Calculations on a N-for-O substitution neighboring an Ag-for-Zn substitution in wurtzite zinc oxide [P6₃mc] (charge -1, C3v symmetry) with PBEsol at r²SCAN's lattice yield a mean distance from N to 3 Zn neighbours (for the defect's N) of 1.907 Å.